First-principles data

Calculations on a 2D form of ordered InTe<sub>0.5</sub>Se<sub>0.5</sub> (both in-plane lattice constants changed by +3%) with PBEsol yield a strain energy per atom of 11.80 meV per atom and an avg. in-plane σ<sub>2D</sub> (tension > 0) of 1.614 N/m.
Calculations on tetragonal ordered Zn<sub>0.5</sub>Cd<sub>0.5</sub>Te in P-4m2 (biaxial ε<sub>∥</sub> = +3.6%, (001) plane) with PET-OMat-S (machine-learned potential) yield a strain energy per atom of 11.05 meV per atom and a half-trace of the in-plane stress tensor (compression negative) of 1.478 GPa.
With PBE, we obtain for ferroelectric NaNO<sub>2</sub> (uniaxially strained by -0.8% along [010]) a strain energy per atom of 0.148 meV per atom and a uniaxial stress σ (positive in tension) of -0.415 GPa.
Calculations on orthorhombic SnTiBa<sub>2</sub>O<sub>6</sub> in Amm2 (+2.4% strain along the [001] axis, no transverse cell relaxation) with PBEsol yield a strain energy per atom of 4.791 meV per atom and a uniaxial stress σ (positive in tension) of 4.899 GPa.
Calculations on orthorhombic Ag<sub>3</sub>W<sub>4</sub> in Fmm2 (uniaxially strained by -1.5% along [001]) with SevenNet-l3i5 (machine-learned potential) yield a strain energy per atom of 2.634 meV per atom and a uniaxial stress σ (positive in tension) of -3.287 GPa.
Calculations on trigonal Te (-2.4% biaxial strain in (0001), no Poisson relaxation) with PBE+D3 yield a strain energy per atom of 9.097 meV per atom and a half-trace of the in-plane stress tensor (compression negative) of -2.094 GPa.
With PBEsol, we obtain for 2H-SiC in P63mc (+1.5% biaxial strain in the (10-10) plane) a strain energy per atom of 7.768 meV per atom and a half-trace of the in-plane stress tensor (compression negative) of 7.889 GPa.
Calculations on beta-SnSe in Cmcm (-0.75% biaxial strain in the (010) plane) with LDA yield a strain energy per atom of 0.992 meV per atom and a half-trace of the in-plane stress tensor (compression negative) of -0.926 GPa.
Calculations on cubic ordered InSe<sub>0.75</sub>S<sub>0.25</sub> in Pm-3m (+3% strain along the [111] axis, no transverse cell relaxation) with r2SCAN (remark: doubtful) yield a strain energy per atom of 5.003 meV per atom.
Calculations on hexagonal TaScC<sub>2</sub> in P6<sub>3</sub>/mmc (biaxial ε<sub>∥</sub> = +0.5%, (11-20) plane) with PET-OMat-S (machine-learned potential) yield a strain energy per atom of 0.827 meV per atom and a half-trace of the in-plane stress tensor (compression negative) of 2.194 GPa.
Calculations on monoclinic MoNbTi<sub>2</sub>S<sub>8</sub> in C2/m (+1% biaxial strain in (100), no Poisson relaxation) with CHGNet 0.3.0 (machine-learned potential) yield a strain energy per atom of 1.321 meV per atom and a half-trace of the in-plane stress tensor (compression negative) of 1.119 GPa.
With PET-OMAD-S+D3(BJ) (machine-learned potential), we obtain for trigonal Hg<sub>6</sub>S<sub>2</sub>Se<sub>3</sub>Te in P3m1 (biaxial ε<sub>∥</sub> = -2%, (0001) plane) a strain energy per atom of 5.000 meV per atom and a half-trace of the in-plane stress tensor (compression negative) of -1.479 GPa.
With PBE, we obtain for mohite (SnCu<sub>2</sub>S<sub>3</sub>) (biaxial ε<sub>∥</sub> = +1.2%, (001) plane) a strain energy per atom of 2.143 meV per atom and a half-trace of the in-plane stress tensor (compression negative) of 1.487 GPa.
With SevenNet-0 (machine-learned potential), we obtain for monoclinic Ni<sub>2</sub>Pt<sub>2</sub>GeSi<sub>3</sub> in Pm (biaxial ε<sub>∥</sub> = +1.6%, (001) plane) a strain energy per atom of 3.522 meV per atom and a half-trace of the in-plane stress tensor (compression negative) of 2.489 GPa.
With SevenNet-l3i5 (machine-learned potential), we obtain for SrCaRu2O6 in I-42m (+0.5% biaxial strain in the (001) plane) a strain energy per atom of 0.381 meV per atom and a half-trace of the in-plane stress tensor (compression negative) of 1.013 GPa.
Calculations on wurtzite BeTe in P63mc (-3.6% biaxial strain in the (0001) plane) with LDA yield a strain energy per atom of 29.66 meV per atom and a half-trace of the in-plane stress tensor (compression negative) of -6.505 GPa.